Relaxed structures from a DFT study of these cases:
- a 2-atom Sn cluster on bare β-Si3N4(0001)
- a single Sn adatom on bare β-Si3N4(0001)
- a 3-atom Sn cluster on bare β-Si3N4(0001)
- a 4-atom Sn cluster on bare β-Si3N4(0001)
- a 5-atom Sn cluster on bare β-Si3N4(0001)
- a 6-atom Sn cluster on bare β-Si3N4(0001)

They can include metastable forms and reference structures, such as a clean host or a free molecule. Learned potentials proposed many of the starting structures, and made any amorphous part.

A slab (H18N60Si45Sn4), relaxed in rev-vdW-DF2 with the first 60 atoms held:
127
Lattice="13.1581 0 0 -6.5791 11.3953 0 0 0 25.8" pbc="T T F"
H 10.907 0.976 2
H 6.859 1.36 2
H 1.971 1.461 2
H 4.328 4.775 2
H 0.28 5.159 2
H 8.55 5.26 2
H -2.251 8.573 2
H 6.859 8.957 2
H 1.971 9.058 2
H 4.547 1.866 2.36
H -0.658 2.726 2.36
H 9.269 3.005 2.36
H -2.032 5.664 2.36
H 5.922 6.525 2.36
H 2.69 6.803 2.36
H 4.547 9.463 2.36
H -0.657 10.323 2.36
H -3.889 10.601 2.36
N 8.772 0 3.197
Si 10.487 0.212 3.197
Si 7.731 1.379 3.197
Si 1.52 2.207 3.197
N -0.204 2.392 3.197
N 4.609 2.426 3.197
N 8.752 2.779 3.197
N 2.193 3.798 3.197
Si 3.908 4.011 3.197
Si 1.152 5.177 3.197
Si 8.099 6.006 3.197
N -1.97 6.225 3.197
N 6.376 6.19 3.197
N 2.173 6.577 3.197
N -4.386 7.597 3.197
Si -2.672 7.809 3.197
Si 7.731 8.975 3.197
Si 1.52 9.804 3.197
N -0.204 9.989 3.197
N 4.609 10.023 3.197
N -4.406 10.375 3.197
N 4.386 0 4.649
N 10.985 1.02 4.649
N 1.97 1.372 4.649
N 6.782 1.406 4.649
Si 5.059 1.591 4.649
Si -1.152 2.42 4.649
Si 9.251 3.586 4.649
N -2.193 3.798 4.649
N 4.406 4.818 4.649
N 0.203 5.205 4.649
N 8.549 5.171 4.649
Si -1.52 5.39 4.649
Si 5.427 6.218 4.649
Si 2.672 7.384 4.649
N 4.386 7.597 4.649
N -2.173 8.617 4.649
N 1.97 8.969 4.649
N 6.782 9.003 4.649
Si 5.059 9.188 4.649
Si -1.152 10.017 4.649
Si -3.908 11.183 4.649
Si 10.492 0.192 6.083
Si 7.731 1.399 6.113
Si 1.499 2.213 6.083
N -0.231 2.356 6.124
N 4.629 2.416 6.119
N 8.751 2.801 6.119
N 2.191 3.809 6.133
Si 3.925 4.001 6.113
Si 1.163 5.208 6.087
Si 8.081 5.996 6.113
N -1.924 6.212 6.128
N 6.356 6.178 6.119
N 2.162 6.623 6.128
N -4.376 7.593 6.133
Si -2.651 7.784 6.087
Si 7.746 8.991 6.083
Si 1.487 9.799 6.087
N -0.238 9.956 6.128
N 4.654 10.018 6.124
N -4.424 10.417 6.124
N 2.184 11.388 6.133
N 10.885 1.04 7.56
N 2.037 1.449 7.56
N 6.804 1.379 7.575
Si 5.062 1.574 7.604
Si 9.263 3.597 7.604
N -2.182 3.796 7.617
N 4.372 4.813 7.574
N 0.237 5.152 7.572
N 8.562 5.203 7.574
Si 5.411 6.224 7.604
N 4.383 7.608 7.617
N -2.236 8.614 7.572
N 6.815 8.906 7.56
N 1.999 9.025 7.572
N -2.201 11.387 7.617
Si -1.161 2.392 7.654
Si -1.498 5.383 7.657
Si 2.665 7.407 7.657
Si 5.088 9.194 7.654
Si -1.168 10 7.657
Si -3.927 11.204 7.654
Si 1.343 2.377 8.812
Si 1.373 5.253 8.839
Si -2.717 7.58 8.839
Si -5.192 9.043 8.812
Si 1.343 9.959 8.839
Si 3.848 11.37 8.812
N 4.602 2.413 9.043
N 8.768 2.78 9.042
N 6.367 6.203 9.043
Si 7.707 1.439 9.08
N -0.249 2.364 9.076
Si 3.972 4.002 9.08
Si 8.058 5.954 9.08
N -1.959 6.172 9.089
N 2.214 6.613 9.089
N -0.255 10.006 9.089
N 4.656 9.998 9.076
N -4.408 10.429 9.076
N 2.186 3.801 9.302
N -4.381 7.602 9.302
N 2.194 11.389 9.302
Sn 5.758 1.83 10.77
Sn 8.696 4.072 10.77
Sn 5.284 5.494 10.77
Sn 6.579 3.799 12.82

A slab (H18N60Si45Sn5), relaxed in r2SCAN+rVV10 with the first 60 atoms held:
128
Lattice="13.1581 0 0 -6.5791 11.3953 0 0 0 25.8" pbc="T T F"
H 10.907 0.976 2
H 6.859 1.36 2
H 1.971 1.461 2
H 4.328 4.775 2
H 0.28 5.159 2
H 8.55 5.26 2
H -2.251 8.573 2
H 6.859 8.957 2
H 1.971 9.058 2
H 4.547 1.866 2.36
H -0.658 2.726 2.36
H 9.269 3.005 2.36
H -2.032 5.664 2.36
H 5.922 6.525 2.36
H 2.69 6.803 2.36
H 4.547 9.463 2.36
H -0.657 10.323 2.36
H -3.889 10.601 2.36
N 8.772 0 3.197
Si 10.487 0.212 3.197
Si 7.731 1.379 3.197
Si 1.52 2.207 3.197
N -0.204 2.392 3.197
N 4.609 2.426 3.197
N 8.752 2.779 3.197
N 2.193 3.798 3.197
Si 3.908 4.011 3.197
Si 1.152 5.177 3.197
Si 8.099 6.006 3.197
N -1.97 6.225 3.197
N 6.376 6.19 3.197
N 2.173 6.577 3.197
N -4.386 7.597 3.197
Si -2.672 7.809 3.197
Si 7.731 8.975 3.197
Si 1.52 9.804 3.197
N -0.204 9.989 3.197
N 4.609 10.023 3.197
N -4.406 10.375 3.197
N 4.386 0 4.649
N 10.985 1.02 4.649
N 1.97 1.372 4.649
N 6.782 1.406 4.649
Si 5.059 1.591 4.649
Si -1.152 2.42 4.649
Si 9.251 3.586 4.649
N -2.193 3.798 4.649
N 4.406 4.818 4.649
N 0.203 5.205 4.649
N 8.549 5.171 4.649
Si -1.52 5.39 4.649
Si 5.427 6.218 4.649
Si 2.672 7.384 4.649
N 4.386 7.597 4.649
N -2.173 8.617 4.649
N 1.97 8.969 4.649
N 6.782 9.003 4.649
Si 5.059 9.188 4.649
Si -1.152 10.017 4.649
Si -3.908 11.183 4.649
Si 10.503 0.19 6.074
Si 7.739 1.398 6.106
Si 1.489 2.219 6.07
N -0.242 2.361 6.12
N 4.605 2.403 6.105
N 8.765 2.794 6.107
N 2.179 3.796 6.121
Si 3.908 4.002 6.104
Si 1.167 5.216 6.105
Si 8.076 6.005 6.103
N -1.975 6.221 6.075
N 6.357 6.195 6.106
N 2.177 6.619 6.117
N 8.762 7.609 6.119
Si -2.681 7.794 6.087
Si 7.737 8.995 6.075
Si 1.52 9.803 6.071
N -0.207 9.981 6.084
N 4.656 10.017 6.119
N -4.417 10.418 6.12
N 2.2 11.391 6.129
N 6.8 1.365 7.546
N 4.358 4.827 7.53
N 0.213 5.186 7.529
N 8.57 5.205 7.534
Si -1.496 5.444 7.539
N -2.2 8.588 7.529
Si -1.167 9.966 7.52
N 10.893 1.048 7.551
N 1.952 1.415 7.571
Si 5.082 1.612 7.591
Si -1.189 2.417 7.614
Si 9.224 3.609 7.593
Si 5.416 6.199 7.594
N 4.394 7.602 7.634
N 1.986 9.017 7.552
N 6.827 8.98 7.57
Si -3.924 11.218 7.613
N -2.196 3.832 7.676
Si 2.662 7.367 7.672
Si 5.077 9.188 7.654
N -2.19 11.385 7.667
Si 1.355 2.469 8.771
Si -5.14 8.957 8.768
Si 1.345 9.961 8.793
Si 3.797 11.374 8.771
N -0.265 2.487 9.046
N 4.624 2.47 8.989
N 8.715 2.789 9.003
N 6.389 6.106 9.014
N -1.911 6.231 8.988
N -0.274 9.966 8.986
N 4.615 10.022 9.038
N -4.282 10.342 9.044
Si 7.641 1.466 9.096
Si 3.943 4.062 9.06
Si 1.136 5.303 9.054
Si 8.106 5.92 9.076
N 2.132 6.617 9.06
Si -2.576 7.778 9.07
N 2.184 3.839 9.231
N -4.357 7.556 9.234
N 2.15 11.39 9.262
Sn -1.201 4.535 10.282
Sn -2.186 10.186 10.292
Sn 5.624 1.902 10.808
Sn 8.791 3.997 10.812
Sn 5.331 5.512 10.788

A slab (H18N60Si45Sn5), relaxed in r2SCAN+rVV10 with the first 60 atoms held:
128
Lattice="13.1581 0 0 -6.5791 11.3953 0 0 0 25.8" pbc="T T F"
H 10.907 0.976 2
H 6.859 1.36 2
H 1.971 1.461 2
H 4.328 4.775 2
H 0.28 5.159 2
H 8.55 5.26 2
H -2.251 8.573 2
H 6.859 8.957 2
H 1.971 9.058 2
H 4.547 1.866 2.36
H -0.658 2.726 2.36
H 9.269 3.005 2.36
H -2.032 5.664 2.36
H 5.922 6.525 2.36
H 2.69 6.803 2.36
H 4.547 9.463 2.36
H -0.657 10.323 2.36
H -3.889 10.601 2.36
N 8.772 0 3.197
Si 10.487 0.212 3.197
Si 7.731 1.379 3.197
Si 1.52 2.207 3.197
N -0.204 2.392 3.197
N 4.609 2.426 3.197
N 8.752 2.779 3.197
N 2.193 3.798 3.197
Si 3.908 4.011 3.197
Si 1.152 5.177 3.197
Si 8.099 6.006 3.197
N -1.97 6.225 3.197
N 6.376 6.19 3.197
N 2.173 6.577 3.197
N -4.386 7.597 3.197
Si -2.672 7.809 3.197
Si 7.731 8.975 3.197
Si 1.52 9.804 3.197
N -0.204 9.989 3.197
N 4.609 10.023 3.197
N -4.406 10.375 3.197
N 4.386 0 4.649
N 10.985 1.02 4.649
N 1.97 1.372 4.649
N 6.782 1.406 4.649
Si 5.059 1.591 4.649
Si -1.152 2.42 4.649
Si 9.251 3.586 4.649
N -2.193 3.798 4.649
N 4.406 4.818 4.649
N 0.203 5.205 4.649
N 8.549 5.171 4.649
Si -1.52 5.39 4.649
Si 5.427 6.218 4.649
Si 2.672 7.384 4.649
N 4.386 7.597 4.649
N -2.173 8.617 4.649
N 1.97 8.969 4.649
N 6.782 9.003 4.649
Si 5.059 9.188 4.649
Si -1.152 10.017 4.649
Si -3.908 11.183 4.649
N 8.774 0.006 6.118
Si 10.502 0.169 6.093
Si 7.75 1.393 6.069
Si 1.52 2.221 6.059
N -0.203 2.385 6.078
N 4.653 2.426 6.114
N 8.745 2.821 6.115
N 2.196 3.803 6.121
Si 3.923 3.998 6.076
Si 1.161 5.207 6.099
Si 8.068 6.019 6.067
N -1.965 6.205 6.11
N 6.344 6.155 6.116
N 2.173 6.603 6.115
N -4.392 7.606 6.123
Si -2.66 7.801 6.109
Si 7.735 9.007 6.081
Si 1.504 9.803 6.1
N -0.218 9.995 6.101
N 4.644 10 6.116
N -4.417 10.421 6.116
N 10.943 1.016 7.522
N 1.988 1.436 7.541
Si -1.159 2.363 7.511
N 4.299 4.852 7.549
N 0.216 5.158 7.538
N 8.61 5.24 7.542
N -2.196 8.614 7.549
N 1.991 9.009 7.544
N 4.389 0.021 7.597
N 6.835 1.399 7.56
Si 5.088 1.605 7.643
Si 9.241 3.629 7.597
Si -1.505 5.398 7.591
Si 5.41 6.213 7.646
Si 2.671 7.409 7.604
N 4.383 7.603 7.637
N 6.807 8.94 7.551
Si -1.162 10.022 7.583
Si -3.907 11.208 7.634
N -2.18 3.776 7.671
Si 5.063 9.21 7.671
Si 8.009 1.397 8.774
Si 1.353 2.38 8.783
Si 3.825 3.782 8.773
Si 7.934 6.224 8.765
Si -5.204 9.066 8.797
Si 10.589 0.151 9.033
N -0.262 2.366 8.976
N 4.625 2.418 9.038
N 8.859 2.787 9.043
N -1.976 6.221 9.012
N 6.355 6.152 9.031
N 2.095 6.605 9.024
Si 1.493 9.801 9.02
N -0.19 10.031 8.98
N -4.405 10.44 9.042
Si 1.078 5.243 9.061
Si -2.562 7.834 9.09
N 4.665 10.049 9.053
N 8.804 0.001 9.244
N -4.377 7.625 9.248
N 2.169 3.798 9.255
Sn 10.949 2.605 10.243
Sn -0.935 5.447 10.728
Sn 1.895 7.9 10.725
Sn -1.357 9.477 10.76
Sn -0.152 7.479 12.676

A slab (H18N60Si45Sn5), relaxed in PBEsol with the first 60 atoms held:
128
Lattice="13.1581 0 0 -6.5791 11.3953 0 0 0 25.8" pbc="T T F"
H 10.907 0.976 2
H 6.859 1.36 2
H 1.971 1.461 2
H 4.328 4.775 2
H 0.28 5.159 2
H 8.55 5.26 2
H -2.251 8.573 2
H 6.859 8.957 2
H 1.971 9.058 2
H 4.547 1.866 2.36
H -0.658 2.726 2.36
H 9.269 3.005 2.36
H -2.032 5.664 2.36
H 5.922 6.525 2.36
H 2.69 6.803 2.36
H 4.547 9.463 2.36
H -0.657 10.323 2.36
H -3.889 10.601 2.36
N 8.772 0 3.197
Si 10.487 0.212 3.197
Si 7.731 1.379 3.197
Si 1.52 2.207 3.197
N -0.204 2.392 3.197
N 4.609 2.426 3.197
N 8.752 2.779 3.197
N 2.193 3.798 3.197
Si 3.908 4.011 3.197
Si 1.152 5.177 3.197
Si 8.099 6.006 3.197
N -1.97 6.225 3.197
N 6.376 6.19 3.197
N 2.173 6.577 3.197
N -4.386 7.597 3.197
Si -2.672 7.809 3.197
Si 7.731 8.975 3.197
Si 1.52 9.804 3.197
N -0.204 9.989 3.197
N 4.609 10.023 3.197
N -4.406 10.375 3.197
N 4.386 0 4.649
N 10.985 1.02 4.649
N 1.97 1.372 4.649
N 6.782 1.406 4.649
Si 5.059 1.591 4.649
Si -1.152 2.42 4.649
Si 9.251 3.586 4.649
N -2.193 3.798 4.649
N 4.406 4.818 4.649
N 0.203 5.205 4.649
N 8.549 5.171 4.649
Si -1.52 5.39 4.649
Si 5.427 6.218 4.649
Si 2.672 7.384 4.649
N 4.386 7.597 4.649
N -2.173 8.617 4.649
N 1.97 8.969 4.649
N 6.782 9.003 4.649
Si 5.059 9.188 4.649
Si -1.152 10.017 4.649
Si -3.908 11.183 4.649
Si 10.502 0.194 6.081
Si 7.734 1.396 6.115
Si 1.494 2.219 6.076
N -0.24 2.359 6.124
N 4.604 2.403 6.114
N 8.767 2.793 6.114
N 2.179 3.798 6.133
Si 3.91 4.009 6.114
Si 1.162 5.216 6.113
Si 8.079 6.002 6.11
N -1.974 6.224 6.08
N 6.358 6.193 6.114
N 2.176 6.62 6.123
N 8.762 7.608 6.127
Si -2.68 7.799 6.095
Si 7.734 8.99 6.081
Si 1.524 9.8 6.08
N -0.206 9.979 6.09
N 4.658 10.019 6.125
N -4.42 10.418 6.125
N 2.199 11.391 6.141
N 4.351 4.839 7.546
N 0.206 5.182 7.541
N 8.586 5.206 7.541
N -2.202 8.595 7.542
Si -1.16 9.97 7.536
N 10.892 1.057 7.557
N 1.957 1.415 7.576
N 6.794 1.355 7.559
Si 5.075 1.618 7.612
Si -1.178 2.42 7.623
Si 9.226 3.601 7.608
Si -1.505 5.454 7.557
Si 5.425 6.204 7.614
N 1.997 9.011 7.56
N 6.82 8.97 7.574
Si -3.933 11.209 7.625
N -2.192 3.833 7.71
Si 2.663 7.352 7.687
N 4.395 7.603 7.653
Si 5.07 9.193 7.665
N -2.195 11.384 7.704
Si 1.36 2.48 8.774
Si -5.141 8.948 8.773
Si 1.356 9.96 8.806
Si 3.797 11.374 8.778
N 4.628 2.484 9.014
N 8.706 2.787 9.022
N 6.404 6.09 9.037
N -1.92 6.238 9.013
N -0.269 9.972 9.008
Si 7.633 1.456 9.115
N -0.264 2.478 9.069
Si 3.937 4.082 9.085
Si 1.115 5.301 9.077
Si 8.131 5.915 9.091
N 2.127 6.613 9.086
Si -2.57 7.802 9.099
N 4.635 10.027 9.065
N -4.308 10.351 9.067
N 2.181 3.846 9.271
N -4.351 7.558 9.269
N 2.156 11.391 9.298
Sn -1.236 4.49 10.269
Sn -2.201 10.244 10.28
Sn 5.652 1.935 10.831
Sn 8.751 3.993 10.829
Sn 5.441 5.384 10.821

A slab (H18N60Si45Sn5), relaxed in rev-vdW-DF2 with the first 60 atoms held:
128
Lattice="13.1581 0 0 -6.5791 11.3953 0 0 0 25.8" pbc="T T F"
H 10.907 0.976 2
H 6.859 1.36 2
H 1.971 1.461 2
H 4.328 4.775 2
H 0.28 5.159 2
H 8.55 5.26 2
H -2.251 8.573 2
H 6.859 8.957 2
H 1.971 9.058 2
H 4.547 1.866 2.36
H -0.658 2.726 2.36
H 9.269 3.005 2.36
H -2.032 5.664 2.36
H 5.922 6.525 2.36
H 2.69 6.803 2.36
H 4.547 9.463 2.36
H -0.657 10.323 2.36
H -3.889 10.601 2.36
N 8.772 0 3.197
Si 10.487 0.212 3.197
Si 7.731 1.379 3.197
Si 1.52 2.207 3.197
N -0.204 2.392 3.197
N 4.609 2.426 3.197
N 8.752 2.779 3.197
N 2.193 3.798 3.197
Si 3.908 4.011 3.197
Si 1.152 5.177 3.197
Si 8.099 6.006 3.197
N -1.97 6.225 3.197
N 6.376 6.19 3.197
N 2.173 6.577 3.197
N -4.386 7.597 3.197
Si -2.672 7.809 3.197
Si 7.731 8.975 3.197
Si 1.52 9.804 3.197
N -0.204 9.989 3.197
N 4.609 10.023 3.197
N -4.406 10.375 3.197
N 4.386 0 4.649
N 10.985 1.02 4.649
N 1.97 1.372 4.649
N 6.782 1.406 4.649
Si 5.059 1.591 4.649
Si -1.152 2.42 4.649
Si 9.251 3.586 4.649
N -2.193 3.798 4.649
N 4.406 4.818 4.649
N 0.203 5.205 4.649
N 8.549 5.171 4.649
Si -1.52 5.39 4.649
Si 5.427 6.218 4.649
Si 2.672 7.384 4.649
N 4.386 7.597 4.649
N -2.173 8.617 4.649
N 1.97 8.969 4.649
N 6.782 9.003 4.649
Si 5.059 9.188 4.649
Si -1.152 10.017 4.649
Si -3.908 11.183 4.649
Si 10.502 0.193 6.087
Si 7.733 1.397 6.121
Si 1.491 2.216 6.083
N -0.243 2.361 6.131
N 4.608 2.403 6.119
N 8.764 2.795 6.119
N 2.18 3.797 6.135
Si 3.911 4.007 6.117
Si 1.161 5.215 6.119
Si 8.08 5.999 6.117
N -1.972 6.22 6.089
N 6.358 6.194 6.116
N 2.177 6.62 6.129
N 8.764 7.606 6.131
Si -2.675 7.798 6.103
Si 7.737 8.993 6.086
Si 1.52 9.799 6.086
N -0.211 9.979 6.098
N 4.657 10.017 6.131
N -4.413 10.418 6.132
N 2.198 11.39 6.142
Si -1.164 9.97 7.549
N 10.893 1.048 7.572
N 1.955 1.416 7.591
N 6.801 1.361 7.574
Si 5.081 1.619 7.619
Si -1.184 2.417 7.635
Si 9.22 3.602 7.617
N 4.356 4.831 7.554
N 0.214 5.187 7.557
N 8.569 5.204 7.562
Si -1.501 5.444 7.567
Si 5.425 6.201 7.615
N -2.203 8.59 7.558
N 1.991 9.013 7.571
N 6.827 8.974 7.586
Si -3.928 11.213 7.637
N -2.198 3.829 7.695
Si 2.665 7.361 7.692
N 4.397 7.604 7.652
Si 5.078 9.193 7.673
N -2.192 11.389 7.694
Si 1.359 2.462 8.81
Si -5.155 8.958 8.81
Si 1.359 9.94 8.844
Si 3.813 11.376 8.815
N 4.629 2.478 9.03
N 8.714 2.786 9.044
N -1.921 6.226 9.028
N -0.271 9.976 9.027
Si 7.634 1.456 9.139
N -0.27 2.484 9.088
Si 3.945 4.08 9.102
Si 1.127 5.31 9.097
Si 8.112 5.914 9.117
N 6.388 6.111 9.053
N 2.145 6.623 9.105
Si -2.571 7.788 9.116
N 4.64 10.016 9.085
N -4.298 10.354 9.087
N 2.183 3.842 9.277
N -4.359 7.559 9.285
N 2.161 11.384 9.313
Sn -1.198 4.528 10.35
Sn -2.193 10.194 10.36
Sn 5.304 5.556 10.844
Sn 5.63 1.921 10.872
Sn 8.771 3.992 10.874

A slab (H18N60Si45Sn5), relaxed in PBEsol with the first 60 atoms held:
128
Lattice="13.1581 0 0 -6.5791 11.3953 0 0 0 25.8" pbc="T T F"
H 10.907 0.976 2
H 6.859 1.36 2
H 1.971 1.461 2
H 4.328 4.775 2
H 0.28 5.159 2
H 8.55 5.26 2
H -2.251 8.573 2
H 6.859 8.957 2
H 1.971 9.058 2
H 4.547 1.866 2.36
H -0.658 2.726 2.36
H 9.269 3.005 2.36
H -2.032 5.664 2.36
H 5.922 6.525 2.36
H 2.69 6.803 2.36
H 4.547 9.463 2.36
H -0.657 10.323 2.36
H -3.889 10.601 2.36
N 8.772 0 3.197
Si 10.487 0.212 3.197
Si 7.731 1.379 3.197
Si 1.52 2.207 3.197
N -0.204 2.392 3.197
N 4.609 2.426 3.197
N 8.752 2.779 3.197
N 2.193 3.798 3.197
Si 3.908 4.011 3.197
Si 1.152 5.177 3.197
Si 8.099 6.006 3.197
N -1.97 6.225 3.197
N 6.376 6.19 3.197
N 2.173 6.577 3.197
N -4.386 7.597 3.197
Si -2.672 7.809 3.197
Si 7.731 8.975 3.197
Si 1.52 9.804 3.197
N -0.204 9.989 3.197
N 4.609 10.023 3.197
N -4.406 10.375 3.197
N 4.386 0 4.649
N 10.985 1.02 4.649
N 1.97 1.372 4.649
N 6.782 1.406 4.649
Si 5.059 1.591 4.649
Si -1.152 2.42 4.649
Si 9.251 3.586 4.649
N -2.193 3.798 4.649
N 4.406 4.818 4.649
N 0.203 5.205 4.649
N 8.549 5.171 4.649
Si -1.52 5.39 4.649
Si 5.427 6.218 4.649
Si 2.672 7.384 4.649
N 4.386 7.597 4.649
N -2.173 8.617 4.649
N 1.97 8.969 4.649
N 6.782 9.003 4.649
Si 5.059 9.188 4.649
Si -1.152 10.017 4.649
Si -3.908 11.183 4.649
N 8.774 0.005 6.13
Si 10.503 0.173 6.1
Si 7.746 1.391 6.076
Si 1.525 2.219 6.068
N -0.201 2.384 6.084
N 4.653 2.429 6.12
N 8.745 2.819 6.12
N 2.196 3.804 6.135
Si 3.923 4.003 6.084
Si 1.155 5.206 6.108
Si 8.073 6.018 6.074
N -1.966 6.205 6.117
N 6.346 6.155 6.121
N 2.172 6.603 6.122
N -4.391 7.608 6.138
Si -2.658 7.807 6.119
Si 7.731 9.006 6.09
Si 1.508 9.799 6.108
N -0.217 9.996 6.107
N 4.645 10 6.123
N -4.418 10.42 6.123
N 10.943 1.018 7.534
Si -1.153 2.365 7.525
N 8.618 5.238 7.549
N 4.39 0.024 7.605
N 1.994 1.431 7.551
N 6.829 1.4 7.568
Si 9.24 3.62 7.608
N 4.298 4.863 7.557
N 0.211 5.155 7.551
Si -1.514 5.401 7.606
Si 2.674 7.4 7.617
N 4.387 7.604 7.648
N -2.193 8.619 7.564
N 6.802 8.939 7.562
N 1.997 9.006 7.557
Si -1.154 10.028 7.596
Si -3.906 11.198 7.645
Si 5.081 1.612 7.653
N 10.978 3.773 7.688
Si 5.421 6.218 7.657
Si 5.055 9.216 7.684
Si 8.012 1.389 8.782
Si 1.361 2.385 8.794
Si 3.819 3.785 8.78
Si 7.941 6.232 8.77
Si -5.201 9.064 8.81
N -0.261 2.366 9.001
N -1.988 6.22 9.034
N 2.098 6.601 9.046
Si 1.506 9.8 9.037
N -0.182 10.051 9.001
Si 10.595 0.16 9.054
N 4.619 2.414 9.063
N 8.856 2.789 9.067
Si 1.065 5.24 9.084
N 6.356 6.156 9.057
Si -2.558 7.846 9.115
N 4.657 10.043 9.083
N -4.391 10.44 9.072
N 8.812 0 9.283
N 2.168 3.804 9.292
N -4.371 7.628 9.284
Sn 10.946 2.62 10.252
Sn -0.943 5.449 10.749
Sn 1.847 7.89 10.739
Sn -1.349 9.487 10.781
Sn -0.177 7.477 12.697

A slab (H18N60Si45Sn5), relaxed in rev-vdW-DF2 with the first 60 atoms held:
128
Lattice="13.1581 0 0 -6.5791 11.3953 0 0 0 25.8" pbc="T T F"
H 10.907 0.976 2
H 6.859 1.36 2
H 1.971 1.461 2
H 4.328 4.775 2
H 0.28 5.159 2
H 8.55 5.26 2
H -2.251 8.573 2
H 6.859 8.957 2
H 1.971 9.058 2
H 4.547 1.866 2.36
H -0.658 2.726 2.36
H 9.269 3.005 2.36
H -2.032 5.664 2.36
H 5.922 6.525 2.36
H 2.69 6.803 2.36
H 4.547 9.463 2.36
H -0.657 10.323 2.36
H -3.889 10.601 2.36
N 8.772 0 3.197
Si 10.487 0.212 3.197
Si 7.731 1.379 3.197
Si 1.52 2.207 3.197
N -0.204 2.392 3.197
N 4.609 2.426 3.197
N 8.752 2.779 3.197
N 2.193 3.798 3.197
Si 3.908 4.011 3.197
Si 1.152 5.177 3.197
Si 8.099 6.006 3.197
N -1.97 6.225 3.197
N 6.376 6.19 3.197
N 2.173 6.577 3.197
N -4.386 7.597 3.197
Si -2.672 7.809 3.197
Si 7.731 8.975 3.197
Si 1.52 9.804 3.197
N -0.204 9.989 3.197
N 4.609 10.023 3.197
N -4.406 10.375 3.197
N 4.386 0 4.649
N 10.985 1.02 4.649
N 1.97 1.372 4.649
N 6.782 1.406 4.649
Si 5.059 1.591 4.649
Si -1.152 2.42 4.649
Si 9.251 3.586 4.649
N -2.193 3.798 4.649
N 4.406 4.818 4.649
N 0.203 5.205 4.649
N 8.549 5.171 4.649
Si -1.52 5.39 4.649
Si 5.427 6.218 4.649
Si 2.672 7.384 4.649
N 4.386 7.597 4.649
N -2.173 8.617 4.649
N 1.97 8.969 4.649
N 6.782 9.003 4.649
Si 5.059 9.188 4.649
Si -1.152 10.017 4.649
Si -3.908 11.183 4.649
N 8.775 0.005 6.133
Si 10.506 0.174 6.107
Si 7.747 1.393 6.082
Si 1.52 2.217 6.074
N -0.206 2.384 6.092
N 4.654 2.426 6.126
N 8.747 2.822 6.127
N 2.194 3.803 6.135
Si 3.922 4.001 6.089
Si 1.153 5.207 6.115
Si 8.072 6.016 6.082
N -1.961 6.204 6.123
N 6.344 6.153 6.127
N 2.171 6.605 6.126
N -4.391 7.607 6.138
Si -2.656 7.806 6.124
Si 7.731 9.006 6.095
Si 1.507 9.798 6.113
N -0.219 9.993 6.112
N 4.645 9.999 6.128
N -4.418 10.422 6.128
N 10.946 1.013 7.549
Si -1.155 2.365 7.541
N 4.39 0.021 7.615
N 1.991 1.433 7.562
N 6.833 1.4 7.578
Si 9.239 3.623 7.622
N 4.3 4.851 7.57
N 0.217 5.159 7.568
N 8.611 5.24 7.564
Si -1.51 5.404 7.621
Si 2.67 7.401 7.627
N -2.197 8.616 7.577
N 6.805 8.942 7.573
N 1.994 9.008 7.568
Si -1.155 10.023 7.605
Si 5.086 1.609 7.663
N -2.181 3.777 7.697
Si 5.416 6.21 7.667
N 4.386 7.601 7.652
Si 5.059 9.211 7.691
Si -3.909 11.202 7.655
Si 7.996 1.395 8.815
Si 1.367 2.366 8.83
Si 3.836 3.788 8.817
Si 7.936 6.216 8.807
Si -5.22 9.07 8.844
N -0.259 2.37 9.02
N -0.186 10.048 9.014
Si 10.6 0.153 9.076
N 4.627 2.406 9.082
N 8.851 2.792 9.084
Si 1.072 5.243 9.105
N -1.981 6.225 9.054
N 6.346 6.15 9.076
N 2.104 6.603 9.064
Si -2.56 7.849 9.137
Si 1.5 9.796 9.056
N 4.662 10.032 9.099
N -4.395 10.443 9.087
N 8.809 0.001 9.293
N 2.175 3.798 9.308
N -4.381 7.628 9.3
Sn 10.945 2.603 10.317
Sn -0.933 5.462 10.793
Sn 1.921 7.905 10.784
Sn -1.38 9.535 10.816
Sn -0.147 7.51 12.759
